Computed values

crystal, system, theory, remark, result
Ge3≡Ge• dangling bond near the GeO₂/Ge(001) interface, "1.5 Å into the Ge from interface 2, total charge -1, reaction: Ge-H → H in one of that atom's back bonds", HSE06 + transition-state theory with a kT/h prefactor, one path at one site in one model; not checked against measurements, "log10 of the reverse-reaction rate per second with zero-point vibrational energy correction, 125 °C 8.7; log10 of the reverse-reaction rate per second with zero-point vibrational energy correction, 400 °C 10.6"
reaction Ni(CH2CHCH2)(Cp)* → Ni(Cp)* + CH2CHCH2* on Si-terminated NiSi2(111) precovered with 5.2 I per nm², 1.15 nm² cell, harmonic transition-state theory on rev-vdW-DF2, "this method missed its lab check on clean surfaces' barriers; any barrier to entering the layer is left out; may be too fast, as any rise to the separated fragments isn't counted", "log₁₀ of the reaction probability per gas-surface collision at 300 °C, without blocking by the layer -2.2"